Calculated properties

According to r²SCAN, MoSi2-type OsAl2 (+0.8% (001) biaxial strain) has a lowest Γ-point phonon frequency excluding acoustic modes (imaginary reported as negative) of 248.4 cm-1.

According to PET-MAD-S 1.6+D3(BJ) (machine-learned potential), SnCO4 in No. 9 (+1% (001) biaxial strain) has an atomic volume of 12.0 Å^3/atom.

At the PBE level, Co3Al2C in P4332 shows a maximum atom-resolved spin moment of 0.000 μB.

At the LDA level, W2TaSnS8 in No. 187 shows a density of electronic states g(E) within roughly 0.4 eV on either side of the Fermi level of 0.250 states/eV per atom.